CHGNet 0.3.0 (machine-learned potential) gives half-Heusler ZnLiN ((110) biaxial strain, ε = +1.6%) a lowest optical phonon frequency at Γ (imaginary shown as negative) of 219.8 cm⁻¹.
GGA-PBE predicts that monoclinic ordered SbP₁.₅As₀.₅Ga (space group No. 6) has a lowest optical phonon frequency at Γ (imaginary shown as negative) of 46.24 cm⁻¹.
PBE+D3(BJ) gives hexagonal ordered W₀.₅Mo₀.₅Se₂ (space group No. 187) (-1.5% strain applied along the [0001] axis) a lowest optical phonon frequency at Γ (imaginary shown as negative) of 31.56 cm⁻¹.
PET-MAD-S 1.6 (machine-learned potential) gives orthorhombic ordered Sc₀.₇₅Al₀.₂₅N (space group No. 65) a lowest optical phonon frequency at Γ (imaginary shown as negative) of 185.9 cm⁻¹.